[SevenNet-0 (machine-learned potential)] zinc-blende lithium bromide: bulk modulus = 21 GPa [measured: LiBr (Fm-3m): bulk modulus = 23.8 GPa]
[PET-OMat-S (machine-learned potential)] Fe-Ga-Sn compound Fe6GaSn (P-6m2, no. 187): bulk modulus = 115 GPa